First-principles data

compound	space group	system	theory	remark	result
dissociation of adsorbed CHCHCH into adsorbed CHCHC and H on the Hf/N-terminated HfN(100) surface	-	-	rev-vdW-DF2	not checked against measurements; the program warned about an electronic state	surface reaction energy ΔE, each adsorbate in its own cell 0.66 eV
monoclinic gallium oxide	-	magnesium on the gallium site, charge -1, on the Ga site with 6 O at 1.94 to 2.07 Å, atom: Ga with 6 O at 1.90 to 2.11 Å, 3.0 Å from the defect	HSE06 ΔSCF on r2SCAN geometries	such values missed their lab check, which had only other elements	Ga 2p core-level shift relative to the same site in the perfect crystal -0.50 eV; Ga 2p binding energy minus its site-averaged value in the defect-free lattice -0.55 eV
zinc-blende GaAs	F-43m	Cl on As's site, charge +1, spin 1/2, about C3v symmetry, nucleus: Ga with 4 As at 2.45 Å, 4.0 Å from the atom with the most spin, mean of 3 alike	r2SCAN on HSE06 geometries	this charge is never the stable one; the isotropic part lacks core polarization; in a test radical the isotropic part was over 25% off the all-electron value	⁶⁹Ga isotropic hyperfine coupling 168 MHz; ⁶⁹Ga anisotropic hyperfine parameter b (A∥ = a + 2b) 5.83 MHz
ZB indium phosphide	-	indium vacancy, charge 0, spin 1/2, about Cs symmetry, nucleus: In with 3 P at 2.59 to 2.70 Å and 1 In at 3.09 Å, 3.65 Å from the atom with the most spin, mean of 2 alike	PBEsol on HSE06 geometries	a lower, rearranged state exists; the state is in doubt; the isotropic part lacks core polarization	isotropic part of the ¹¹⁵In hyperfine interaction 441 MHz; anisotropic ¹¹⁵In hyperfine interaction constant b (A∥ = a + 2b) 14.6 MHz
the reaction NH2NH* → NHNH* + H* on Rh(211)	-	-	harmonic transition-state theory on rev-vdW-DF2	this method missed its lab check on barriers	log10 k_fwd (s⁻¹) at 200 °C 5.4; log10 k_fwd (s⁻¹) at 300 °C 6.8; log10 k_fwd (s⁻¹) at 400 °C 7.8; lg(k_rev/s⁻¹) at 300 °C, site-normalised, unit coverages 3.1
reaction [Zr(OH)4(H2O)2] + C2H4O3 ⇌ [Zr(C2H2O3)(OH)2(H2O)3] + H2O in aqueous solution	-	ligand, in any protonation state: glycolate	LC-ωPBE-D3(BJ)/SMD//B3LYP-D4 with no outer waters	not checked against measurements, and ωB97M-V/SMD's mean absolute error on binding constants is 8.1 log units	log K at 25 °C 5.5
monoclinic ZrO2	P21/c	S on O's site, on the O site with 3 Zr neighbours at a mean 2.09 Å, net spin 1 μB at charge +5 and 0 μB at charge +4, in a metastable form at charge +4	r²SCAN	it has rearranged away from the named sites; one charge is never the lowest (negative U); an unsure charge correction; one charge would lose its carrier to a band; the host also self-traps holes; from an extrapolated curve; such barriers missed their lab check, and real ones can be far lower	Marcus activation energy for hole capture by the defect in charge state +4 0.28 eV
monoclinic HfO2	P21/c	Sn on Hf's site, neutral	r²SCAN	-	distance between Sn and its 4th closest O neighbour 2.12 Å; spring constant along the line from tin to the 4th closest oxygen atom 4.7 eV/Å²; distance between Sn and its 5th closest O neighbour 2.14 Å; spring constant along the line from tin to the 5th closest oxygen atom 4.0 eV/Å²; distance between Sn and its 6th closest O neighbour 2.19 Å; spring constant along the line from tin to the 6th closest oxygen atom 1.7 eV/Å²
charge-compensated Gd/Sc co-doped polar orthorhombic Hf0.5Zr0.5O2 (Pca2_1) with Gd on 3.12% and Sc on 3.12% of cation sites and vacancies on 1.56% of O sites	-	stress-free, one quasi-random Hf15Zr15GdScO63 cell, uniform polarization reversal with oxygen crossing the cation planes, through Pbcm	r2SCAN+rVV10	-	average displacement of the anions with respect to the cations 0.706 Å; average dynamical charge per anion along the switching path -2.02 e
clean Si0.5Ge0.5(001)-(2×1) surface of a layer commensurate with the silicon lattice (−2.0% in-plane strain)	-	reaction B (adatom) + Si (top layer) → B (top layer) + Si (adatom) (an adatom's exchange into the top layer), 2.36 nm² cell	transition-state theory on r2SCAN+rVV10	not checked against measurements; one random arrangement of the alloy	base-10 logarithm of the barrier-crossing rate constant in s⁻¹ at 400 °C 6.5; base-10 logarithm of the barrier-crossing rate constant in s⁻¹ at 600 °C 8.1; base-10 logarithm of the barrier-crossing rate constant in s⁻¹ at 800 °C 9.1; base-10 logarithm of the barrier-crossing rate constant in s⁻¹ at 1000 °C 9.7
reaction [Zn(H2O)6]²⁺ + CN⁻ ⇌ [Zn(CN)(H2O)5]⁺ + H2O in aqueous solution	-	ligand, in any protonation state: cyanide	PBE0-D3(BJ)/SMD//B3LYP-D4 with no outer waters	the same calculation in ωB97M-V/SMD missed its lab check; the method's mean absolute error on like measurements is 8.8 log units	log10 of the complex formation constant at 25 °C 11.4
(0001) surface of ruthenium with all fcc hollow sites occupied by hydrogen atoms	-	reaction Ru(EtCp)2 → C14H17Ru* + H* (by C-H scission; Ru(EtCp)2 = bis(ethylcyclopentadienyl)ruthenium), 1.01 nm² cell	rev-vdW-DF2//r2SCAN+rVV10	not checked against measurements	ΔE_rxn (separated reactants → adsorbed products) 0.82 eV
amorphous InGaZnO4 with a low mass density of 4.75 g cm⁻³	-	Zn atom (bonded to 4 O; 3.26 Å from the defect) at an O vacancy (charge 0; the missing O was bonded to 1 In and 2 Ga; nearest metals Ga at 1.5 Å, In at 1.9 Å, Ga at 2.7 Å, Zn at 3.2 Å and Zn at 3.3 Å)	LAK on r2SCAN geometries	such values missed their lab check; a learned potential made the glass	zinc-67 quadrupolar coupling C_Q 22.5 MHz
free pair of neutral sulfur and lanthanum atoms	-	lowest electronic state found	scalar-relativistic r2SCAN	-	highest occupied molecular orbital (HOMO) energy at r = 0.6 Å -3.42 eV; highest occupied molecular orbital (HOMO) energy at r = 0.7 Å -3.52 eV; highest occupied molecular orbital (HOMO) energy at r = 0.8 Å -3.53 eV; highest occupied molecular orbital (HOMO) energy at r = 0.9 Å -4.31 eV; highest occupied molecular orbital (HOMO) energy at r = 1 Å -2.50 eV; highest occupied molecular orbital (HOMO) energy at r = 1.1 Å -2.22 eV
Zn dopant on the Ga sublattice at the (10-10)-plane 180° domain wall in wurtzite GaN	-	the zigzag inversion boundary IDB*, charge -1, one defect per 99 Å² of wall, wall moving held flat	LDA on r2SCAN+rVV10 geometries	not checked against measurements	domain-wall motion barrier without the defect, for the same wall area 3.459 eV
wurtzite zinc oxide	P6_3mc	hydrogen on the oxygen site, charge +1, no free-carrier scattering, averaged over directions	r2SCAN + T-matrix and Boltzmann transport	this method missed its lab check on dopants that give free carriers; the defect's scattering is probably a little low; rough, as an atom is too loosely held to be harmonic	threshold defect concentration (10% decrease in lattice thermal conductivity κ_lat, 300 K) 8.7e+18 cm^-3; threshold defect concentration (50% decrease in lattice thermal conductivity κ_lat, 300 K) 1.3e+20 cm^-3
the aqueous cleavage of the Ga-N bond of Ga(OH)2(H2O)-NHGa(OH)2(H2O) (a cluster model of GaN) by HF2⁻ with NH4⁺	-	3 further explicit waters, etchant at 1 mol/L, its parts already together, a path on which the metal first binds the new group	ωB97M-V/SMD//B3LYP-D4	this method missed its lab check; includes the metal's uptake of water; the metal may hold too few waters; forms with a further bridge, which can be much lower, were left out	electronic energy of the post-reactive complex measured from the reactants at infinite separation -107.1 kJ/mol
amorphous indium zinc oxide with an atomic In:Zn ratio of 1:1	-	O atom (bonded to 2 In and 2 Zn; 2.80 Å from the defect) at an O vacancy (charge 0; the missing O was bonded to 1 In and 3 Zn; nearest metals Zn at 1.4 Å, Zn at 1.8 Å, Zn at 1.9 Å, In at 2.3 Å and Zn at 3.0 Å)	LAK on r2SCAN geometries	such values missed their lab check; a learned potential made the glass	¹⁷O C_Q 2.47 MHz
Ti	P63/mmc	C migration by the interstitial mechanism, in the slowest direction, along [001]	PBEsol + harmonic transition-state theory on rescaled r2SCAN geometries and vibrations	the same calculation in r2SCAN missed its lab check on diffusivities	log10 of the diffusion coefficient in m²/s at 100 °C -32.1; log10 of the diffusion coefficient in m²/s at 400 °C -20.4; log10 of the diffusion coefficient in m²/s at 800 °C -15.0; Arrhenius activation energy Ea of diffusion at 400 °C 1.94 eV; log10 of the diffusion pre-exponential factor D0 (m²/s) at 400 °C -5.8
P21/c monoclinic phase of ZrO2 with Nd dopants at 18.8% of cation sites and charge-neutralizing O vacancies at 4.69% of sites	-	stress-free, one quasi-random Zr26Nd6O61 cell	HSE06	not checked against measurements	ε∞ (mean) 4.34
Zn segregant at the Ti-terminated Rh(111)/TiN(111) coincidence interface	-	one solute atom per 1.00 nm², matched at 16:13 surface cells, rotated by 13.9°, TiN strained by -0.4% and -0.4%	r²SCAN	not checked against measurements; an idealized interface, with no sites tried inside the TiN	impurity segregation energy from substitutional solution in bulk rhodium, energetically most favourable site (negative if bound) -0.15 eV
interstitial O in amorphous In-Ga oxide (In:Ga = 1:5)	-	at a site where it rests at charge 0 as a peroxide ion, with O bonded to Ga at 1.85 Å, Ga at 2.34 Å, and O bonded to Ga at 1.96 Å, In at 2.18 Å	DD-PBE0	a learned potential made the glass; not checked against measurements, and a related check on crystals missed; a single hole may be bound too weakly; one site in one model; includes a lasting rearrangement of the glass	effective correlation energy U -0.64 eV
tungsten	Im-3m	[1-11] step on the (110) surface, unreconstructed, one layer high, from the vicinal (6 5 -1) surface with terraces 14.2 Å wide	RPBE on rescaled PBEsol geometries	the same calculation in r2SCAN+rVV10 missed its lab check	E_step per period along the step 495 meV; ledge energy per unit length 178.8 meV/Å
germanium (100) surface, initially bare with p(2×2) buckled dimers, with 4.7 × 10¹⁴ H atoms/cm² adsorbed	-	1.28 nm² cell	RPBE//r2SCAN+rVV10	r2SCAN+rVV10 missed its lab check on level shifts	vacuum-level shift ΔE_vac from the unmodified surface, with the slab-interior potential as reference -0.04 eV
gas-phase dissociative ionization e⁻ + Ru(EtCp)(CO) → Ru(CO) + EtCp⁺ + 2 e⁻	-	-	B2GP-PLYP-D3(BJ)//ωB97X-D3(BJ)	not checked against measurements; a ground state's spin is unsure	thermochemical onset at 0 K 11.62 eV
clean Mo(110)	-	P atom (bonded to 4 Mo of the surface) of reacted PH3 (split into P (on Mo) and 3 × H (on Mo)), coverage 0.89 per nm²	RPBE ΔSCF on r2SCAN+rVV10 geometries	its lab check passed, but had no case like this; other products may be lower	Fermi-referenced P 2p3/2 XPS binding energy calibrated to a single measured peak 128.09 eV
the gas-phase reaction Ru(C2H5)Cp(CO) + B(OH)(OSiH3)2 → RuH(OB(OSiH3)2)(C2H5)Cp(CO)	-	second reactant: a molecular model of boron's hydroxyl; surface modeled: silica	transition-state theory with Eckart tunneling on PBE0-D3(BJ)//ωB97X-D3(BJ)	not checked against measurements	log₁₀[k∞(100 °C)/(cm³ molec⁻¹ s⁻¹)] -27.5; log₁₀[k∞(200 °C)/(cm³ molec⁻¹ s⁻¹)] -25.2; log₁₀[k∞(300 °C)/(cm³ molec⁻¹ s⁻¹)] -23.6; log₁₀[k∞(400 °C)/(cm³ molec⁻¹ s⁻¹)] -22.5
methyl-functionalized amorphous SiO2 (model of SiOCH) with 2.8 Si-CH3/nm² and 1.4 OH/nm²	-	reaction O-H* + MoF6 → O-MoF5* + HF, 1.45 nm² cell, gas at 10 Pa	transition-state theory on r2SCAN+rVV10	this method missed its lab check on sticking probabilities; one patch of a glass that a learned potential made; the slab may have a lower form	activation energy of the reaction from the adsorbed state, from the local Arrhenius slope at 250 °C 0.71 eV; log10 A (s⁻¹), reaction from the adsorbed state, 250 °C 11.0; decadic logarithm of the rate coefficient in s⁻¹ for reaction out of the adsorbed state at 250 °C 4.1; log kb (base 10, backward reaction, s⁻¹) at 250 °C 4.2; lg of the reactive collision probability at the surface at 250 °C -7.3
c-boron nitride	-	iron on the boron site, neutral, 5 unpaired electrons, 1e20 defects/cm³	HSE06 (partly with r2SCAN force constants) + T-matrix and Boltzmann transport	the same calculation in r2SCAN missed its lab check; leaves out scattering by the defect's spin or reorientation	mode-averaged phonon-defect scattering rate at ν = 3 THz 0.60 ns⁻¹; mode-averaged phonon-defect scattering rate at ν = 4 THz 2.7 ns⁻¹; mode-averaged phonon-defect scattering rate at ν = 6 THz 76 ns⁻¹; mode-averaged phonon-defect scattering rate at ν = 8 THz 430 ns⁻¹; mode-averaged phonon-defect scattering rate at ν = 12 THz 85 ns⁻¹; mode-averaged phonon-defect scattering rate at ν = 16 THz 110 ns⁻¹
gas-phase reaction V(iPr)Cl3 → VCl3 + iPr	-	-	a collision-limit estimate on ωB97M(2)//PBE0-D3(BJ)	not checked against measurements	upper bound on log10(k∞/s⁻¹) at 200 °C -0.7; upper bound on log10(k∞/s⁻¹) at 300 °C 2.8; upper bound on log10(k∞/s⁻¹) at 400 °C 5.2
gas-phase ion-pair formation e⁻ + AlCl(NHMe) → AlCl⁻ + NHMe⁺ (rearranged) + e⁻	-	-	CCSD(T)//ωB97X-D3(BJ)	not checked against measurements	thermochemical onset at 0 K 7.99 eV
hydrogen at the coincidence-lattice interface of copper (111) with the nitrogen-terminated (0001) face of WC-type TaN	-	one solute atom per 0.66 nm², matched at 4:3 surface cells, rotated by 30°, TaN strained by -0.6% and -0.6%	r²SCAN	not checked against measurements; an idealized interface, with no sites tried inside the TaN; the fracture surfaces are metastable	free surface segregation energy, bulk Cu interstitial site → TaN fracture surface (negative when surface-bound) -1.65 eV